Calculated properties

Calculations on the (114) face of D023 MnPd3 with RPBE (remark: on (114), C next to Pd, O to Mn) yield a DFT-RPBE CO2 dissociation barrier starting from the gas-phase molecule of 1.33 eV and a DFT-RPBE transition state energy for dissociative chemisorption of CO2 of 1.33 eV.
With RPBE, we obtain for the (001) face of NaNi34Zn23GaGe5 [Cmmm] (remark: on the NaNi6Ge side of (001), nearest to Ni) a DFT-RPBE CO2 dissociation barrier starting from the gas-phase molecule of 0.17 eV.
With RPBE, we obtain for the (101) face of RuN2 [Pnnm] (remark: on (101), next to Ru) a DFT-RPBE CO2 dissociation barrier starting from the gas-phase molecule of 1.87 eV, a RPBE energy of CO2 fragments coadsorbed on neighboring sites of 0.98 eV and a DFT-RPBE transition state energy for dissociative chemisorption of CO2 of 1.87 eV.
Calculations on the (011) face of Ac2Pd6Si [Pmmn] with RPBE (remark: on (011), C next to Pd, O to Ac and Pd) yield a DFT-RPBE CO2 dissociation barrier starting from the gas-phase molecule of 1.02 eV, a DFT-RPBE CO2 dissociation barrier relative to the adsorbed molecule of 1.58 eV, a DFT-RPBE transition state energy for dissociative chemisorption of CO2 of 1.02 eV and a RPBE energy of CO2 fragments coadsorbed on neighboring sites of 0.06 eV.
Calculations on the (10-11) face of Ca2Pd6Si [R-3m] with RPBE (remark: on (10−11), C next to Pd, O to Ca and Pd) yield a DFT-RPBE CO2 dissociation barrier starting from the gas-phase molecule of 1.02 eV, a DFT-RPBE CO2 dissociation barrier relative to the adsorbed molecule of 1.33 eV, a DFT-RPBE transition state energy for dissociative chemisorption of CO2 of 1.02 eV and a RPBE energy of CO2 fragments coadsorbed on neighboring sites of 0.52 eV.